Computed values

Heusler Pd2ZrAl in Fm-3m, compare: structure / LDA against the same structure relaxed again / LDA energy above the lower-energy polymorph in the trial report 39 meV per atom
hexagonal Pd1 Pr1 Zn1 in P-62m, compare: structure / LDA against the same structure relaxed again / LDA energy above the lower-energy polymorph in the trial report 17 meV per atom
monoclinic Al2 Ca1 O4 in P21, compare: structure / LDA against the same structure relaxed again / LDA energy above the lower-energy polymorph in the trial report 74 meV per atom
orthorhombic Ga1 Hf1 in Pbcm, compare: structure / LDA against the same structure / LDA energy above the lower-energy polymorph in the trial report 13 meV per atom
rhombohedral ordered Hf0.5Zr0.5N in R-3m, compare: structure / LDA against the same structure relaxed again / LDA energy above the lower-energy polymorph in the trial report 25 meV per atom